First-principles data

crystal & case & method & remark & NQCC C_Q for ¹⁷O [MHz] & electric field gradient asymmetry parameter \\
\hline
a-InGaZnO₄ at a low density of 4.75 g/cm³ & O atom (bonded to 3 In; 3.95 Å from the defect) at an O vacancy holding two H (charge +2; as one H on metal and a hydroxyl; the missing O was bonded to 1 Ga and 2 Zn; nearest metals Ga at 1.8 Å, Zn at 2.5 Å, Zn at 2.8 Å, In at 3.1 Å and Ga at 3.7 Å) & r2SCAN & such values missed their lab check; a learned potential made the glass & 4.83 & 0.15 \\